Compound  System  Functional  Remark  Result
perovskite CaTiO<sub>3</sub> with 2 substitutional Y_Ti and 1 V_O in 8 formula units  lowest-energy configuration found, zero stress, space group P1  r2SCAN+rVV10  not checked against measurements  theoretical E<sub>gap</sub> 3.6 eV
InGaZnO<sub>4</sub> quenched into the amorphous state at 3 K ps⁻¹  Zn atom (neighbours O at 1.97, 2.01, 2.04 and 2.09 Å; H at 1.81 Å; nearest metal Ga at 2.97 Å; 1.81 Å from the defect) at interstitial H (charge -1; as H on metal; nearest metals Zn at 1.8 Å, Zn at 2.0 Å, Ga at 2.0 Å, Ga at 2.8 Å and Zn at 3.1 Å)  HSE06 on r2SCAN geometries  such values missed their lab check; a learned potential made the glass; usually not the lowest form at this charge; the sign means little, as η is near 1  ⁶⁷Zn quadrupolar coupling constant C_Q -7.1 MHz; electric field gradient asymmetry parameter 1